1. InMnI₃, film, in (110) orientation,, ~8 Å thick, indexed on the ordered crystal's axes, outermost I replaced by Cl: DFT (PBEsol) (remark: doubtful: the result may have an error that comes from the set-up or the analysis) highest spin magnetic moment among all atomic sites 4.126 μ_B
2. rhombohedral ZnCr₂GeO₆ (No. 146): r2SCAN+rVV10 highest spin magnetic moment among all atomic sites 2.606 μ_B